First-principles data

We ran r2SCAN on ScPd<sub>6</sub>O<sub>8</sub> [Fm-3m, #225] and found that its states at the Fermi level per eV per atom of its element (Pd 4d) is 0.91, its states at the Fermi level per eV per atom of its element (Sc 3d) is 0.091 and its states at the Fermi level per eV per atom of its element (O 2p) is 0.21.

When ThSrNa<sub>2</sub>Se<sub>4</sub> [P2/m, #10] is calculated with r2SCAN+rVV10 shifted to the HSE06 gap, the calculated onset above band gap is 0.73 eV, the onset of direct absorption at 10 per μm is 3.64 eV, the direct absorption at 589 nm is 0.00 per μm and the efficiency of an ideal solar cell 0.5 μm thick by direct absorption is 2.7 %.

When MoYO<sub>3</sub> [Pnma, #62] is calculated with r2SCAN+U, the elastic constant (C11) is 356 GPa, the elastic constant (C12) is 142 GPa, the elastic constant (C13) is 169 GPa, the elastic constant (C22) is 237 GPa, the elastic constant (C23) is 119 GPa and the elastic constant (C33) is 269 GPa.

We ran r2SCAN on HfSc<sub>3</sub>GeSi<sub>7</sub> [Pmm2, #25] and found that its mean interband ε2 from 800 to 2500 nm is 30.